{"compound": "reaction Ru(PhEt)(chd)* → Ru(PhEt)* + chd* on Ru(10-11)", "system": "PhEt: ethylbenzene, chd: 1,3-cyclohexadiene", "method": "rev-vdW-DF2", "remark": "this method missed its lab check; only an estimate, as no saddle converged", "apparent activation energy relative to the gas-phase reactant [eV]": 0.38}
{"compound": "the reaction Ru(C6H6)(chd)* → Ru(cyclo[CCHCHCHCHCH])(chd)* + H* on Al-terminated RuAl(100) precovered with 22.3 Ru per nm²", "system": "1.61 nm² cell, chd: 1,3-cyclohexadiene", "method": "r2SCAN+rVV10//rev-vdW-DF2", "remark": "the same calculation in rev-vdW-DF2 missed its lab check on clean surfaces' barriers; the barrier may be far too high, as the path may not begin at the reactant's lowest pose; the program warned about an electronic state; the search may have missed a lower arrangement of the layer; a lower path, on which other bonds change too, may exist; the barrier may be too low, as DFT didn't follow the whole path", "apparent activation energy relative to the gas-phase reactant [eV]": -5.49}
{"compound": "HCOOH* → HCO* + OH* step on acac-precovered Rh(111) (1.9 acac nm⁻²)", "system": "1.57 nm² cell, acac: acetylacetonate", "method": "RPBE//rev-vdW-DF2", "remark": "any barrier to entering the layer is left out", "apparent activation energy relative to the gas-phase reactant [eV]": 0.75}
{"compound": "the reaction WOCl4* → WOCl3* + Cl* on Si-terminated tetragonal WSi2(112) precovered with 7.2 H per nm²", "system": "1.24 nm² cell", "method": "rev-vdW-DF2", "remark": "this method missed its lab check on clean surfaces' barriers; the layer rearranges into a higher form than its reference, and a lower one may exist; any barrier to entering the layer is left out; DFT didn't follow the whole path", "apparent activation energy relative to the gas-phase reactant [eV]": -0.79}
{"compound": "RuF5(ad) → RuF4(ad) + F(ad) on RuSi(110) (CsCl prototype, Ru/Si-terminated) with Ru precoverage 16.5 nm⁻²", "system": "0.97 nm² surface supercell", "method": "RPBE//rev-vdW-DF2", "apparent activation energy relative to the gas-phase reactant [eV]": -3.56}
{"compound": "reaction Ni(CH2CHCH2)(Cp)* → Ni(cyclo[CCHCHCHCH])(CH2CHCH2)* + H* on Ni/Si-terminated NiSi(111) precovered with 5.2 Cl per nm²", "system": "1.16 nm² surface supercell", "method": "RPBE//rev-vdW-DF2", "remark": "the layer rearranges into a higher form than its reference, and a lower one may exist; the search may have missed a lower arrangement of the layer", "apparent activation energy relative to the gas-phase reactant [eV]": 1.99}
{"compound": "reaction Ir(EtCp)(cod)* → Ir(cyclo[CCH2CH2CHCHCH2CH2CH])(EtCp)* + H* on Ir(211) precovered with 7.7 NH per nm²", "system": "1.82 nm² cell, cod: 1,5-cyclooctadiene", "method": "RPBE//rev-vdW-DF2", "remark": "any barrier to entering the layer is left out", "apparent activation energy relative to the gas-phase reactant [eV]": 2.03}
{"compound": "the reaction ScI3* → ScI2* + I* on Al/Sc-terminated Al3Sc(111) precovered with 10.3 Sc per nm²", "system": "1.16 nm² cell", "method": "RPBE//rev-vdW-DF2", "remark": "the saddle has no imaginary mode on a rigid slab; may include the slab's own magnetism", "apparent activation energy relative to the gas-phase reactant [eV]": -2.92, "transition-state destabilization relative to the clean surface, both energies referenced to the gas (positive = less stable) [eV]": -1.37}